Computed values

According to rVV10, Sb₄O₂S₂TeSe [#8] (+1% uniaxial strain along [010]) has a minimum optical phonon frequency ω_min at the Γ point (imaginary modes negative) of 19.72 cm⁻¹.

At the B1WC level, ordered Mo₀.₅W₀.₅N₂ [#25] shows a calculated electronic band gap of 1.77 eV.

At the GAM level, Rb₅AgO₂Te [#123] shows a bulk modulus of 19 GPa.

According to r²SCAN, TaNbAsP [#7] (+0.5% biaxial strain in the (010) plane) (remark: without LO-TO splitting) has a highest phonon wavenumber at q = 0 (without LO–TO splitting) of 371 cm⁻¹.

According to PET-OMat-S (machine-learned potential), B4PAsSb2 [Pmm2] (at 3 GPa) has an average lattice thermal conductivity at 300 K of 149.5 W/(m K) and an average lattice thermal conductivity of the isotopically pure crystal at 300 K of 178.0 W/(m K).

According to LDA, Sc₃CoRuNi [#139] (remark: doubtful: it includes the strain energy of another functional's geometry) has a heat of formation of -0.51 eV/atom.

According to BLYP, Mg₂Cd₃SeTe₄ [#160] (+0.8% biaxial strain in the (10-10) plane) has a calculated E_g (direct) of 0.547 eV.

At the PET-OMAD-S (machine-learned potential) level, CuAgZnGeS₄ [#82] shows a V/N of 19.5 Å³ per atom.

According to GGA-PBEsol, Cs2PuCl6 [P-3m1] (+2.4% biaxial strain in the (11-20) plane, other dimensions held) has an average nearest-neighbour interatomic distance of 2.823 Å, a minimum first-shell coordination distance d_min of Cs of 3.689 Å and a longest center-to-vertex distance in the Cs coordination polyhedron of 3.845 Å.

According to SOGGA11, Li2InGaSe4 [I-4] (+3% uniaxial strain along [001]) has a calculated electronic band gap of 2.80 eV.

At the r²SCAN level, RbZnP [P-6m2] shows a V/N of 26.1 Å³ per atom.

According to HSE06, Ti₄CrC₄ [#87] has a DOS within ~0.2 eV of E_F of 0.195 states/eV per atom, a spin polarization around the Fermi energy of 0.60 % and a highest spin magnetic moment among all atomic sites of 2.862 μ_B.